Calculated properties

| Formula | Symmetry | Method | Remark | ΔEf [eV per atom] |
|---|---|---|---|---|
| orthorhombic Si2CSn | Fmm2 | DFT-PBEsol | - | 0.4 |
| trigonal NbTi2C3 | P-3m1 | DFT-r2SCAN | - | -1.0 |
| trigonal TiNbSi | P3m1 | DFT-PBE | - | -0.1 |
| Rb4BrF3 | Pm-3m | revPBE | - | -2.5 |
| TiTaW2 | P4mm | DFT-PBEsol | - | 0.0 |
| trigonal ZrTa2C3 | P-3m1 | DFT-PBEsol | - | -0.8 |
| ZrSiC2 | P3m1 | DFT-PBEsol | - | 0.0 |
| Ir3Rh | P-6m2 | PET-OMat-S (machine-learned potential) | - | 0.1 |
| tetragonal IrPtSi2 | P4/mmm | DFT-PBEsol | - | -0.3 |
| A15 Ti3Pt | - | LAK | doubtful: it includes the strain energy of another functional's geometry | -0.6 |
| tetragonal NbWSi4 | P4/mmm | DFT (LDA) | doubtful: it includes the strain energy of another functional's geometry | -0.5 |
| LiBeAs | P4/nmm | DFT (LDA) | - | -0.5 |